DFT results

PBE predicts that Rb4SeS4 (P-43m) (+4.5% shear strain between [110] and [001]) has an elastic strain energy of 1.116 meV/atom and a shear stress σ_s of 0.222 GPa.
RPBE predicts that cassiterite (SnO2) ((001) plane strained biaxially by +3%, remaining dimensions unchanged) has an elastic strain energy of 20.16 meV/atom and a mean biaxial stress (tension positive) of 7.923 GPa.
PET-OMAD-S (machine-learned potential) predicts that monoclinic InGaAlN3 (#9) ((100) plane strained biaxially by +2.4%, remaining dimensions unchanged) has an elastic strain energy of 16.40 meV/atom and a mean biaxial stress (tension positive) of 8.530 GPa.
CHGNet 0.3.0 (machine-learned potential) gives tetragonal WGeSi (#107) (+1.12% shear deformation between [100] and [001]) an elastic strain energy of 0.157 meV/atom and a shear stress σ_s of 0.411 GPa.
rigid-ion Morse (force field) predicts that tetragonal Zn4GeSiO8 (#82) (+3.6% shear deformation between [001] and [100]) has an elastic strain energy of 3.279 meV/atom and a shear stress σ_s of 2.490 GPa.
PET-OMAD-S (machine-learned potential) gives baddeleyite-type HfO2 (-1% equibiaxial strain in (010)) an elastic strain energy of 1.516 meV/atom and a mean biaxial stress (tension positive) of -2.176 GPa.
PET-OMat-S (machine-learned potential) predicts that trigonal GeSi5 (#156) (+0.75% equibiaxial strain in (0001)) has an elastic strain energy of 1.450 meV/atom and a mean biaxial stress (tension positive) of 1.471 GPa.
EAM (force field) predicts that tetragonal TiCoAgAl (#99) (-1.2% equibiaxial strain in (001)) (remark: doubtful: it relaxed to a cell whose proportions differ from the given one's by over 8%) has an elastic strain energy of 1.607 meV/atom and a mean biaxial stress (tension positive) of -1.406 GPa.
LDA predicts that trigonal SnSi3 (#156) (+1.2% uniaxial strain parallel to [1-100]) has an elastic strain energy of 1.227 meV/atom and a stress along the uniaxial loading direction (positive for tension) of 1.550 GPa.
PBE predicts that SnGeSi6 (R3m) (+2.4% biaxial strain in the (0001) plane) has an elastic strain energy of 13.51 meV/atom and a mean biaxial stress (tension positive) of 3.895 GPa.
PET-OMAD-S (machine-learned potential) predicts that Mg3Zn2O5 (C2/m) (+1.6% biaxial strain in the (001) plane, other dimensions held) has an elastic strain energy of 5.542 meV/atom and a mean biaxial stress (tension positive) of 5.538 GPa.
MACE-MPA-0 (machine-learned potential) gives HfZr3O8 (P-4m2) (+2.25% shear strain between [001] and [110]) an elastic strain energy of -1.232 meV/atom and a shear stress σ_s of -0.221 GPa.
PBE predicts that orthorhombic GaNbO4 (#65) (+0.5% equibiaxial strain in (001)) has an elastic strain energy of 0.451 meV/atom and a mean biaxial stress (tension positive) of 1.607 GPa.
PBEsol gives rhombohedral ScGaAl2O6 (#146) (uniaxial [0001] strain of +1.5%, laterally clamped) an elastic strain energy of 1.900 meV/atom and a stress along the uniaxial loading direction (positive for tension) of 4.757 GPa.
MACE-MPA-0 (machine-learned potential) predicts that trigonal SiGe (#156) (-3% equibiaxial strain in (11-20)) has an elastic strain energy of 20.61 meV/atom and a mean biaxial stress (tension positive) of -5.184 GPa.
MACE-MPA-0 (machine-learned potential) gives monoclinic TiNb2Mo5 (#8) (-1.6% equibiaxial strain in (001)) an elastic strain energy of 10.21 meV/atom and a mean biaxial stress (tension positive) of -6.383 GPa.